DFT results

At the r2SCAN with HSE06 band edges level, Si on As's site in As2O5 in P212121 (site 4a at 0.12 0.03 0.28) (remark: further charges may be stable) shows a transition level above valence band (0/-1) of 1.28 eV and a transition level below conduction band (0/-1) of 2.49 eV.
At the r2SCAN with HSE06 band edges level, Cd vacancy in Cu2CdSiTe2S2 in Fmm2 shows a transition level above valence band (0/-1) of 0.05 eV, a transition level below conduction band (0/-1) of 1.12 eV, a transition level above valence band (-1/-2) of 0.21 eV and a transition level below conduction band (-1/-2) of 0.96 eV.
According to r2SCAN, C on N's site next to interstitial O in β-Si3N4 in P63/m (remark: the host may rearrange around C_N–O_i(-3)) has a transition level above valence band (-1/-3) of 3.42 eV.
At the r2SCAN with HSE06 band edges level, the point defect Bi<sub>i</sub> in YBi(PO<sub>4</sub>)<sub>2</sub> in I-4m2 (remark: further charges may be stable) shows a transition level above valence band (+3/+2) of 2.91 eV, a transition level below conduction band (+3/+2) of 3.34 eV, a transition level above valence band (+2/+1) of 3.19 eV, a transition level below conduction band (+2/+1) of 3.05 eV, a transition level above valence band (+1/0) of 3.97 eV and a transition level below conduction band (+1/0) of 2.27 eV.
At the HSE06 level, Ti on Hf's site next to interstitial N in monoclinic HfO2 in P21/c (remark: Ti_Hf–N_i(-3) can rearrange into a lower defect; Ti_Hf–N_i can rearrange into a lower defect) shows a transition level above valence band (-1/-3) of 3.59 eV and a transition level below conduction band (-1/-3) of 2.09 eV.
According to HSE06, the Be<sub>Ga</sub>–Li<sub>Ga</sub> pair in β-Ga<sub>2</sub>O<sub>3</sub> in C2/m (remark: the host may rearrange around Be_Ga–Li_Ga(+2); the host may rearrange around Be_Ga–Li_Ga(+1)) has a transition level above valence band (+2/+1) of 0.46 eV and a transition level below conduction band (+2/+1) of 3.73 eV.
At the r2SCAN+rVV10 with HSE06 band edges level, the point defect Ba<sub>Rb</sub> in Rb<sub>2</sub>SrThS<sub>4</sub> in P2/m (reduced coordinates (0.5, 0.5, 0), position 1e) (remark: further charges may be stable) shows a transition level above valence band (+1/0) of 2.91 eV and a transition level below conduction band (+1/0) of 0.30 eV.
At the HSE06 level, the point defect Cu<sub>Mg</sub> in rock salt MgSe in Fm-3m (remark: further charges may be stable) shows a transition level above valence band (0/-1) of 0.94 eV and a transition level below conduction band (0/-1) of 1.72 eV.
According to HSE06, the point defect S<sub>i</sub> in spinel MgSc<sub>2</sub>S<sub>4</sub> (remark: further charges may be stable) has a transition level above valence band (+2/0) of 0.48 eV and a transition level below conduction band (+2/0) of 2.15 eV.
According to r2SCAN with HSE06 band edges, the point defect H<sub>i</sub> in CaSi<sub>2</sub>O<sub>5</sub> in P-1 has a transition level above valence band (+1/-1) of 4.47 eV and a transition level below conduction band (+1/-1) of 2.47 eV.
At the r2SCAN with HSE06 band edges level, the point defect La<sub>Ba</sub> in Ba<sub>2</sub>MgB<sub>6</sub>O<sub>12</sub> in R-3 shows a transition level above valence band (+1/-1) of 5.45 eV, a transition level below conduction band (+1/-1) of 1.75 eV, a transition level above valence band (-1/-3) of 6.20 eV and a transition level below conduction band (-1/-3) of 1.00 eV.
At the HSE06 level, the point defect Hg<sub>Cd</sub> in Hg<sub>3</sub>CdS<sub>4</sub> in Pmn2<sub>1</sub> (remark: further charges may be stable) shows a transition level above valence band (+2/0) of 0.01 eV and a transition level below conduction band (+2/0) of 0.88 eV.
At the HSE06 level, Ag vacancy in Ba2AgSi3 in Fddd shows a transition level above valence band (0/-1) of 0.00 eV and a transition level below conduction band (0/-1) of 0.17 eV.
At the PBE0 level, the point defect Vac<sub>Ge</sub> in rutile GeO<sub>2</sub> (remark: v_Ge can rearrange into a lower defect) shows a transition level above valence band (-2/-3) of 2.23 eV.
At the r2SCAN with HSE06 band edges level, the point defect Vac<sub>O</sub> in Zn<sub>2</sub>WO<sub>4</sub> in C2/c (8f (0.15, 0.29, 0.68)) shows a transition level above valence band (+2/+1) of 0.44 eV, a transition level below conduction band (+2/+1) of 1.43 eV, a transition level above valence band (+1/0) of 0.74 eV, a transition level below conduction band (+1/0) of 1.13 eV, a transition level above valence band (0/-1) of 1.07 eV and a transition level below conduction band (0/-1) of 0.80 eV.
At the r2SCAN with HSE06 band edges level, O on P's site in pseudocubic Si3P4 in P-43m shows a transition level above valence band (+1/0) of 0.64 eV, a transition level below conduction band (+1/0) of 0.38 eV, a transition level above valence band (0/-1) of 0.95 eV and a transition level below conduction band (0/-1) of 0.07 eV.